DFT results

Nd2Ta2O7Cl2 (C2/m, #12) | DFT (r2SCAN) | volume 14.7 Å³/atom
Hf2OsIr2Pt3 (C2/m, #12) | DFT (r2SCAN) | largest atomic moment 0.15 μB | magnetisation 0.02 T | size of the spin polarisation at Fermi level 0.0 % | lead of parallel spins over the best other order 2 meV per magnetic atom
Lu5Ni2Sb (I4/mcm, #140), hydrogen interstitial | DFT (r2SCAN) | binding energy of one added H atom 1.13 eV | volume that one added H atom takes up 2.1 Å³ | change of the cell's net moment with one H atom added 0.00 μB
AlMo6S8 (P1, #1) | DFT (r2SCAN) | net moment 0.00 μB/atom
YCuIn (P-62m), (11-21) surface | PET-MAD, on structures that it relaxed and DFT didn't (remark: on the YCu side of (11−21), nearest to Cu and Y) | barrier to splitting adsorbed N2 by a learned potential, which relaxed the structures 0.91 eV | energy of N2's fragments side by side by a learned potential, which relaxed the structures -1.93 eV
(0001) Y2C electride surface (R-3m, #166) | r2SCAN+rVV10 | surface energy 0.98 J/m2
Li2BaGe (Pmmn, #59) | DFT (PBE) | volume 25.3 Å³/atom
HfAs2 (Pnma, #62) | DFT (r2SCAN) | density 9.67 g/cm³ | energy above competing phases -29 meV/atom | cohesive energy 4.88 eV/atom | states at Fermi level 0.09 per eV per atom
Tl4Al2O5 (C2, #5) | hybrid DFT (HSE06) | net moment 0.00 μB/atom
cubic SrVO3 (Pm-3m) | DFT (r2SCAN) | energy of formation -3.04 eV/atom
LuFe2Si2 (I4/mmm, #139) | DFT (r2SCAN) | density 7.61 g/cm³ | energy above competing phases -35 meV/atom | cohesive energy 5.16 eV/atom | states at Fermi level 0.30 per eV per atom
BiCd2GaO6 (R3, #146) | hybrid DFT (HSE06) | calculated band gap 1.38 eV